Calculated properties

When CdZnGa4O8 in F-43m (at 5 GPa) is calculated with GFN1-xTB (tight binding), the cell volume per atom is 11.3 Å^3/atom.